Simulation summary

Task: estimate the PET-OMat-S (machine-learned potential) result for orthorhombic PbHg3Te4 (Amm2) (remark: without LO-TO splitting).
Answer: maximum zone-center phonon frequency (no LO-TO splitting) 115 cm^-1

Q: What does r²SCAN give for orthorhombic AuCu5 (Pmmn) (+0.75% strain applied along the [001] axis)?
A: The density of states within about 0.4 eV of the Fermi energy is 0.284 states/eV per atom, the E_strain is 0.204 meV atom⁻¹ and the uniaxial stress (tension positive) is 0.944 GPa.

Task: estimate the r²SCAN result for CsSbF4 (C2).
Answer: E_form -2.75 eV atom⁻¹

Task: estimate the LDA result for triclinic C4H6N4O3Se2 (P-1).
Answer: computed E_g 3.19 eV

Task: estimate the LDA result for hexagonal TiNiAl (P63/mmc) (cell parameters taken from TiPdAl).
Answer: density of states within about 0.2 eV of the Fermi energy 0.750 states/eV per atom and largest local magnetic moment (spin contribution) 0.000 μ_B

Task: estimate the r²SCAN result for Sc2Co2Ge3 (Cmcm).
Answer: density 6.504 g/cm^3, mean NN distance 2.451 Å, a 3.873 Å, lattice parameter b 16.89 Å, unit cell dimension c 6.646 Å and mean distance between the cobalt site and the 10 closest atoms 2.602 Å

Q: What does MACE-MPA-0 (machine-learned potential) give for rhombohedral AlZn2SbO6 (R3)?
A: The bulk elastic modulus is 186 GPa.

Task: estimate the PET-OMat-S (machine-learned potential) result for monoclinic AgNi3Sn3 (Cm).
Answer: G_VRH 35.22 GPa, Young's modulus E in the Hill approximation 94.44 GPa, Poisson's ratio (Voigt–Reuss–Hill average) 0.341, v_L (polycrystal) 4.125 km/s, v_t (polycrystal) 2.027 km/s and elastic Debye temperature θ_D 260.0 K

Task: estimate the rev-vdW-DF2 result for monoclinic HgTeSe2 (C2/m).
Answer: lattice parameter b 4.019 Å, unit cell dimension c 7.466 Å, density 7.334 g/cm^3 and conventional unit-cell parameter β 108.5 degrees

Q: What does rev-vdW-DF2 give for triclinic C6H2B2F2Se4 (P-1) (remark: doubtful)?
A: The hole effective mass m_h* harmonically averaged over directions is 2.318 m0.

Q: What does r²SCAN give for SiBr4 (I-43m) (at 2 GPa)?
A: The CBM effective mass is 1.01 m0.

Task: estimate the HSE06 result for tetragonal Pd2Ni (I4/mmm) (spin-polarized, FM) (remark: doubtful: the run may have ended in a false, metastable or unconverged electronic or spin state).
Answer: magnetic moment 0.56 Bohr magnetons per atom